DFT results

According to DFT (r2SCAN), AlCu6Ni10W (space group Pmm2) (remark: the magnetic order is undecided) has a maximum on-site magnetic moment of 0.41 Bohr magnetons, a μ_0M of 0.09 T, a magnitude of the spin polarisation P at the Fermi energy of 34 % and an energetic preference for ferromagnetism over the lowest-lying alternative ordering of 2 meV per magnetic atom.

At the r2SCAN+U level, Pd7AgO12 (space group P2/m) shows a maximum on-site magnetic moment of 0.24 Bohr magnetons, a μ_0M of 0.00 T and an energetic preference for ferromagnetism over the lowest-lying alternative ordering of -19 meV per magnetic atom.

According to r2SCAN+U, FeBiO4 (space group Pmc2_1) has a maximum on-site magnetic moment of 3.96 Bohr magnetons, a μ_0M of 0.00 T and an energetic preference for ferromagnetism over the lowest-lying alternative ordering of -41 meV per magnetic atom.

At the r2SCAN+U+rVV10 level, Cs2Ni5Co2O6(AsO4)2 (space group P-1) (remark: the magnetic order is undecided) shows a maximum on-site magnetic moment of 1.69 Bohr magnetons, a μ_0M of 0.21 T and an energetic preference for ferromagnetism over the lowest-lying alternative ordering of -28 meV per magnetic atom.

According to DFT (r2SCAN), Fe4NaGe2 (space group P4_2/mnm) (remark: the magnetic order is undecided) has a maximum on-site magnetic moment of 2.76 Bohr magnetons, a μ_0M of 0.00 T, a magnitude of the spin polarisation P at the Fermi energy of 0.00 % and an energetic preference for ferromagnetism over the lowest-lying alternative ordering of -4 meV per magnetic atom.

According to DFT (r2SCAN), ordered VSe0.75S0.25 (space group P-6m2) has a maximum on-site magnetic moment of 2.38 Bohr magnetons, a μ_0M of 0.00 T and an energetic preference for ferromagnetism over the lowest-lying alternative ordering of -263 meV per magnetic atom.

According to DFT (r2SCAN), Gd3Ca2Si3O13 (space group P6_3/m) (remark: the magnetic order is undecided) has a maximum on-site magnetic moment of 6.86 Bohr magnetons, a μ_0M of 0.35 T and an energetic preference for ferromagnetism over the lowest-lying alternative ordering of -7 meV per magnetic atom.

At the r2SCAN+rVV10 level, Sn4In8Zn3MoSb15Se (space group Cm) (remark: the magnetic order is undecided) shows a maximum on-site magnetic moment of 1.92 Bohr magnetons, a μ_0M of 0.03 T and an energetic preference for ferromagnetism over the lowest-lying alternative ordering of 0.0 meV per magnetic atom.